Computed values

With PBEsol, we obtain for Ba2MgP2 (Cmc21, #36) a me* of 0.44 mₑ.
With rVV10, we obtain for AsP7S12 (P1, #1) a me* of 1.24 mₑ.